Computed values

optB88-vdW//rev-vdW-DF2 predicts that SiBrCH3(a) → SiCH3(a) + Br(a) on the Si-terminated (10-12) face of TaSi2 (remark: not checked against measurements) has a ΔrE for separately adsorbed species of -0.64 eV.
RPBE//rev-vdW-DF2 predicts that the reaction cyclo[C(C(CH2)(CH3))CHCHC(CH3)(O)CHCH]* + O* → cyclo[C(C(CH)(CH3))CHCHC(CH3)(O)CHCH]* + OH* on Ru(10-11) (remark: not checked against measurements) has a ΔrE for separately adsorbed species of 0.62 eV.
optB88-vdW//rev-vdW-DF2 predicts that CH3OH* + Cl* → CH3O* + HCl* over Rh(111) at an Cl precoverage of 6.0 per nm² (1.01 nm² of surface per periodic cell) (remark: not checked against measurements) has a ΔrE for separately adsorbed species of 1.09 eV.
RPBE//rev-vdW-DF2 predicts that cleavage of hydrogen from surface-bound AlHCl2, with AlCl2 and H both staying adsorbed, on θ-CuAl2(001) terminated by aluminum (remark: this method puts whole depositions too far uphill) has a ΔrE for separately adsorbed species of 0.12 eV.